Crystal  Space group  Case  Method  Remark  Result
monoclinic K8O12SiSn3  Pm  -  HSE06@PBE  -  computed band gap 3.9 eV
(1 0 1) beta-As2BaZn2 surface  I4/mmm  film 11.7 angstroms in thickness  r²SCAN+D3(BJ)  -  computed smallest direct gap 0.740 eV
dhcp Pd  -  neutral vacancy (V_Pd) (site 2 of 2), supercell of 36 atoms  r2SCAN meta-GGA  -  density of states within about 0.4 eV of the Fermi level 1.739 states/eV per atom
rock-salt CNb  Fm-3m  neutral N in an interstitial position (N_i), in the carbon-rich limit, using a cell of 54 atoms  DFT (PBEsol)  doubtful  formation energy 3.4 eV